DFT results

DFT-PBEsol predicts that the PtNi$_2$ (001) surface [I4$_1$/amd, no. 141] (d$_{slab}$ = 22.0 Å) has a surface energy per unit area of 2.3 J m-2.
DFT-PBEsol gives NiAu$_8$ [I4/mmm, no. 139] a cell parameter a of 8.570 Å, a c of 3.993 Å, a mass per unit volume of 18.51 g/cm³, an average nearest-neighbour interatomic distance of 2.794 Å and a smallest interatomic separation of 2.772 Å.
DFT (LDA) gives the CdSe (100) surface [Pmmn, no. 59] (d$_{slab}$ = 8.6 Å) a conduction band minimum below the vacuum level of 4.7 eV. In experiments on CdSe (P63mc), the electron affinity is 4.95 eV (approximate value).
HSE06+D3 gives ScInS3 [P21/m] a mean layer spacing of 9.920 Å.